First-principles data

The (100) surface plane of Ir₃Pt (space group I4/mmm) (5.8 Å slab) was studied in r2SCAN, where its surface energy equals 2.8 J/m².
Within PBEsol+DMFT, a neutral Pd-on-Ga antisite in MnPd₂Ga (space group P4/mmm) (supercell of 32 atoms) is found to have a largest lasting moment of a d shell in the paramagnet of 3.956 μB and a largest instantaneous moment of a d shell of 4.041 μB.
Fe substituting for Mn in MnCo₂ (space group Fd-3m) (1 out of 8) was studied in PBEsol+DMFT, where its largest lasting moment of a d shell in the paramagnet equals 3.583 μB and its largest instantaneous moment of a d shell equals 3.739 μB.
Within PET-OMAD-S+D3(BJ) (machine-learned potential), a neutral Sn vacancy (next to 4 S and 2 Se) in HfSn3S7Se (space group Cm) (24-atom cell, from the pure elements) is found to have a formation energy of 3.6 eV.
A neutral Y-on-Al antisite in YPd₂Al (space group P6₃/mmc) (32-atom simulation cell, with respect to the elemental phases) was studied in HSE06 (remark: doubtful: it includes the strain energy of another functional's geometry), where its formation energy equals 0.9 eV.
Within HSEsol, the (110) surface of MoPt5Cu4 (space group P4/mmm) (7.8 Å film) (remark: doubtful: it includes the strain energy of another functional's geometry) is found to have a surface energy of 2.3 J/m².
Within PBEsol, the (100) surface plane of CaCoSi (space group P4/nmm) (13.5 Å slab) is found to have a work function of 3.4 eV.
Within HSE03, the (100) surface of Ag3PTe4 (space group Pmn21) (17.3 Å film) is found to have an electron affinity of 3.7 eV.
Na₃TeF (space group Pm-3m) was studied in PET-MAD-S 1.6 (machine-learned potential), where its longitudinal speed of sound in a polycrystal equals 4.553 km/s, its transverse speed of sound in a polycrystal equals 2.865 km/s and its elastic Debye temperature equals 346.6 K.
A neutral Ni-on-Bi antisite in YNiBi (space group I-4m2) (+2% biaxial (001) strain, 24-atom supercell, elemental reference states) was studied in PBEsol, where its formation energy equals 3.5 eV.
S substituting for O (4-fold site) in orthorhombic LaInO3 (space group Pnma) (1 in 24) was studied in HSE06, where its lattice constant a equals 5.918 Å, its lattice constant b equals 8.448 Å, its lattice constant c equals 5.763 Å, its mean distance from the doped site to its 4 nearest neighbours equals 2.602 Å and its change in volume per atom equals 2.946 %.
Cd substituting for Ge in orthorhombic Cu₂GeSe₃ (space group Imm2) (1 out of 5) was studied in r2SCAN, where its density of states within about 0.4 eV of the Fermi level equals 0.315 states/eV per atom.
Within BEEF-vdW, Mn substituting for Sn in ilmenite-type ZnSnO₃ (1 out of 8) is found to have a net spin moment of the cell of 3 μB and a largest spin moment on one atom of 2.738 μB.
A nanosheet of CoCl₃ was studied in PBEsol, where its electron affinity equals 5.3 eV.
The (010) surface plane of Sr₂AgGa (space group Amm2) (4.5 Å slab) was studied in PBEsol (remark: doubtful), where its density of states within about 0.2 eV of the Fermi level equals 0.716 states/eV per atom.
Within vdW-DF-cx, Sc substituting for Zr in Hf₃ZrO₈ (space group I-42m) (1 out of 5) (remark: doubtful: it includes the strain energy of another functional's geometry) is found to have a substitution energy of 2.5 eV.